We ran r²SCAN+rVV10 on the band of the Si-O stretch of OH bonded to Si (mixed with the motion of the slab's own bonds; the higher in wavenumber of 2 such; 2 modes per cell) at the reacting site after the step O-H* + SiMe3(NMe2) → O-SiMe2(NMe2)* + CH4 on a-SiO2 terminated by OH at an areal density of 4.1 nm⁻² (cell area 1.5 nm²) (remark: one small patch, and a learned potential made the glass; the product may have lower forms) and found that its average bond length for the stretching mode is 1.604 Å.
We ran rev-vdW-DF2 on the band of the symmetric Si-C stretch of CH3 bonded to Si (one mode per cell) at the reacting site after the step Si-H* + SiMe3(NMe2) → Si-SiMe3* + HNMe2 on Si(110) slab with a single H atom adsorbed on every top-layer atom (cell area 1.3 nm²) (remark: the product may have lower forms) and found that its average bond length for the stretching mode is 1.887 Å.